DFT results

| Crystal | Symmetry | Case | Functional | Remark | Result |
|---|---|---|---|---|---|
| Mg₆Pt₅Rh | Cmmm | uniaxial strain ∥ [010]: -4.5% | PET-MAD-S 1.6 (machine-learned potential) | - | strain energy Es 7.614 meV/atom; uniaxial tensile stress (negative in compression) -3.882 GPa |
| C₂H₈N₂ | P2₁/c | at a pressure of 1 GPa | LDA | doubtful | hole effective mass (harmonic mean over directions) 1.349 mₑ |
| C₄H₁₀Cl₂N₁₀Zn | C2/c | at a pressure of 4 GPa | HISS | - | calculated band gap 6.34 eV |
| Sn2Ta2Se7Te | Pm | - | rev-vdW-DF2 | - | mean density of states in a window of roughly ±0.4 eV centred on EF 0.459 states/eV per atom |